Simulation summary

With transition-state theory on HSE06-D3(BJ)//r2SCAN+rVV10, we obtain for the reaction [C11H19O2]* + MoCl5 → Cl* + [C11H19O2]MoCl4 at a full inhibitor layer of 2,2,6,6-tetramethyl-3,5-heptanedione (enol) (bound by Hthd + OH* → C11H19O2* + H2O; 1.4 per nm²) on amorphous SiO₂ with 4.1 OH/nm² (1.45 nm² surface unit cell, gas-phase pressure of 10 Pa) (remark: not checked against measurements; from a constrained structure, not a true saddle; one patch of a glass that a learned potential made; the final products' energy is unknown; the reference layer relaxed to a lower form; the slab has a lower form; with estimated vibrations) a log10 of the site-normalised net rate (s⁻¹) at 250 °C, parallel reactions not considered of -33.4, a log10 of the site-normalised net rate (s⁻¹) at 400 °C, parallel reactions not considered of -26.4 and a log10 of the site-normalised net rate (s⁻¹) at 550 °C, parallel reactions not considered of -21.8.